Calculated properties

With r2SCAN, we obtain for TiMoZn6 (space group P4/mmm) a mean net atomic charge of Ti from Bader analysis of 1.25 e, a mean net atomic charge of Mo from Bader analysis of 0.24 e and a mean net atomic charge of Zn from Bader analysis of -0.25 e.

Calculations on monoclinic Ba3 La2 Sr1 Te6 (space group C2/m) with r2SCAN+rVV10 yield a mean net atomic charge of Ba from Bader analysis of 1.31 e, a mean net atomic charge of Sr from Bader analysis of 1.44 e, a mean net atomic charge of La from Bader analysis of 1.64 e and a mean net atomic charge of Te from Bader analysis of -1.44 e.

With r2SCAN, we obtain for monoclinic Eu1 O8 P2 Ru1 (space group C2/m) a mean net atomic charge of Eu from Bader analysis of 2.02 e, a mean net atomic charge of Ru from Bader analysis of 1.86 e, a mean net atomic charge of P from Bader analysis of 3.87 e and a mean net atomic charge of O from Bader analysis of -1.45 e.

With r2SCAN+U, we obtain for monoclinic Mo1 O6 Sr2 Ti1 (space group P2_1/c) a mean net atomic charge of Sr from Bader analysis of 1.63 e, a mean net atomic charge of Ti from Bader analysis of 2.36 e, a mean net atomic charge of Mo from Bader analysis of 2.35 e and a mean net atomic charge of O from Bader analysis of -1.33 e.

Calculations on tetragonal Ir5 Sn7 (space group I4mm) with r2SCAN yield a mean net atomic charge of Ir from Bader analysis of -1.08 e and a mean net atomic charge of Sn from Bader analysis of 0.77 e.

Calculations on monoclinic Mg3 Sr2 Zn2 (space group C2/m) with r2SCAN yield a mean net atomic charge of Sr from Bader analysis of 1.24 e, a mean net atomic charge of Mg from Bader analysis of 0.80 e and a mean net atomic charge of Zn from Bader analysis of -2.44 e.

Calculations on orthorhombic Ga6 Sr5 (space group Cmmm) with r2SCAN yield a mean net atomic charge of Sr from Bader analysis of 1.31 e and a mean net atomic charge of Ga from Bader analysis of -1.09 e.

With r2SCAN, we obtain for orthorhombic Ba1 Ca1 Ge1 (space group Pnma) a mean net atomic charge of Ba from Bader analysis of 1.12 e, a mean net atomic charge of Ca from Bader analysis of 1.30 e and a mean net atomic charge of Ge from Bader analysis of -2.42 e.

With r2SCAN, we obtain for tetragonal Br1 Ca8 P5 (space group I-4) a mean net atomic charge of Ca from Bader analysis of 1.41 e, a mean net atomic charge of P from Bader analysis of -2.07 e and a mean net atomic charge of Br from Bader analysis of -0.92 e.

Calculations on monoclinic C4H2N5NaO (space group P2_1/c) with r2SCAN+rVV10 yield a mean net atomic charge of Na from Bader analysis of 0.90 e, a mean net atomic charge of C from Bader analysis of 0.79 e, a mean net atomic charge of O from Bader analysis of -1.29 e, a mean net atomic charge of N from Bader analysis of -0.81 e and a mean net atomic charge of H from Bader analysis of 0.62 e.

Calculations on monoclinic Pd8 Sb1 Si2 (space group C2/m) with r2SCAN yield a mean net atomic charge of Pd from Bader analysis of -0.30 e, a mean net atomic charge of Si from Bader analysis of 0.93 e and a mean net atomic charge of Sb from Bader analysis of 0.55 e.

With r2SCAN, we obtain for orthorhombic N3 W1 Y1 (space group Cmcm) a mean net atomic charge of Y from Bader analysis of 2.15 e, a mean net atomic charge of W from Bader analysis of 2.45 e and a mean net atomic charge of N from Bader analysis of -1.53 e.